DFT results

crystal  system  theory  remark  result
near-interface oxygen vacancy in a-Al<sub>2</sub>O<sub>3</sub>/a-InGa<sub>3</sub>Zn<sub>2</sub>O<sub>8</sub>  1.3 Å into the amorphous Al2O3 from interface 2, total charge 0, reaction: the O vacancy + H2 → 2 H on its cations  r2SCAN  one path at one site in one model; not checked against measurements  energy of the initial state relative to the neutral site alone and H2 in the gas 1.04 eV; energy of the transition state relative to the neutral site alone and H2 in the gas 1.24 eV; energy of the final state relative to the neutral site alone and H2 in the gas -0.35 eV
wurtzite GaN:Hf with 12.5% cation-site substitution and 4.17% of cation sites vacant for charge compensation  fully relaxed, single Ga<sub>40</sub>Hf<sub>6</sub>N<sub>48</sub> SQS  LDA  not checked against measurements  electromechanical coupling kt² 4.8 %
tetragonal PbTiO<sub>3</sub>(001) thin film (space group P4mm) with platinum (001) top and bottom electrodes shorted together  21 cation planes thick, ending in PbO, fcc Pt strained to fit the film, abrupt single-domain model, planes counted from the interface that the polarization points away from  r2SCAN+rVV10  not checked against measurements  density of states at the Fermi level in cation plane 7 7.7e-06 per eV per cation; density of states at the Fermi level in cation plane 8 2.2e-06 per eV per cation; density of states at the Fermi level in cation plane 9 5.4e-07 per eV per cation; density of states at the Fermi level in cation plane 10 1.4e-07 per eV per cation; density of states at the Fermi level in cation plane 11 6.3e-08 per eV per cation; density of states at the Fermi level in cation plane 12 8.7e-08 per eV per cation
amorphous 5:1:3 indium-gallium-zinc oxide  O atom (bonded to 2 In and 2 Zn; 3.04 Å from the defect) at an O vacancy (charge 0; the missing O was bonded to 2 In and 2 Zn; nearest metals Zn at 1.7 Å, Zn at 1.8 Å, In at 2.4 Å, In at 2.7 Å and Zn at 2.7 Å)  r2SCAN  such values missed their lab check; a learned potential made the glass  quadrupole coupling C_Q of ¹⁷O -1.91 MHz; field-gradient asymmetry η 0.66
β-Si3N4(0001) with 6.0 NH2 and 6.0 NH per nm²  band of the bend of NH bonded to two Si (the highest in wavenumber of 4 such; one mode per cell) at the reacting site after the step N-H* + Si(nPr)Cl3 → N-Si(nPr)Cl2* + HCl, 1.5 nm² cell  PBEsol  not checked against measurements; the product may have lower forms; rough, from few k-points  infrared intensity (per cell, summed over both in-plane directions) 27 km/mol
N vacancy near the SiO<sub>2</sub>/Si<sub>3</sub>N<sub>4</sub> interface  d = 3.1 Å into a-Si<sub>3</sub>N<sub>4</sub> from interface 1, 3 Si nearest neighbors, E<sub>F</sub> − E<sub>V</sub>(a-Si<sub>3</sub>N<sub>4</sub>) = 0, N<sub>2</sub>-molecule chemical potential  r2SCAN  one site in one model; not converged with the cell's size; not checked against measurements  formation energy (charge -3) 11.43 eV; formation energy (charge -4) 14.84 eV
4H-silicon carbide  hydrogen-titanium pair (H<sub>i</sub>–Ti<sub>Si</sub>), 4H polytype, charge -1, Cs symmetry, local vibrational mode: the highest of 3, mainly a stretch of Ti-H  r2SCAN  -  harmonic wavenumber 1721 cm-1; harmonic wavenumber (D in place of the defect's H) 1235 cm-1
ionization of aqueous C<sub>6</sub>H<sub>6</sub>O to C<sub>6</sub>H<sub>5</sub>O⁻ and H⁺  ligand, in any protonation state: phenolate  ωB97M-V/C-PCM//B3LYP-D4 with no outer waters and a literature proton hydration energy  the same calculation in ωB97M-V/SMD missed its lab check  pKa at 25 °C 16.8